Computed values

Compound	Symmetry	Case	Method	Formation energy per atom [eV atom⁻¹]	experiment
Sn2NbSiS6	R-3m, No. 166	-	r2SCAN+rVV10	-0.64	-
LiCuFe3Se4	P-43m, No. 215	-	DFT (r2SCAN)	-0.44	-
NiSi2Sb	P3m1, No. 156	-	r2SCAN+rVV10	-0.15	-
GeAs2S5	P-1, No. 2	-	r2SCAN+rVV10	-0.25	-
cubic LaAlO3	Pm-3m, No. 221	-	DFT (r2SCAN)	-3.61	LaAlO3 (perovskite, R-3c): formation enthalpy -1801.6 kJ/mol (298 K)
AlSi3C3N	P3m1, No. 156	-	DFT (r2SCAN)	-0.60	-
Sr2HfZn	P4/nmm	-	DFT (r2SCAN)	-0.11	-
BaPd3Si5	P213	-	DFT (r2SCAN)	-0.38	-
PdV4O9	P4/n, No. 85	-	r2SCAN+U	-2.04	-
AlTiSe3	R3m, No. 160	-	r2SCAN+rVV10	-1.13	-
Mn4Co4Ge7	I4/mmm, No. 139	-	DFT (r2SCAN)	-0.09	-
Ga7C	P21/c, No. 14	-	DFT (r2SCAN)	0.06	-
MgRu5	C2/m, No. 12	no spin	DFT (r2SCAN)	0.03	-
Sr3Pm3TlSnN2	R-3m, No. 166	-	r2SCAN+rVV10	-1.00	-
AgBi2SbO6	P21/c, No. 14	-	r2SCAN+rVV10	-1.30	-
Sr3Ge2O7	I4/mmm, No. 139	-	DFT (r2SCAN)	-2.58	-